First-principles data

Calculations on the gas-phase dissociative ionization e⁻ + GaMeEt → GaEt + CH3⁺ + 2 e⁻ with CCSD(T)//ωB97X-D3(BJ) (remark: not checked against measurements) yield a thermochemical threshold energy at 0 K of 11.22 eV.
With CCSD(T)//ωB97X-D3(BJ), we obtain for the appearance of Br⁺ from gaseous GaClBr2 under electron impact (co-products: GaClBr + 2 e⁻) (remark: not checked against measurements) a thermochemical threshold energy at 0 K of 15.22 eV.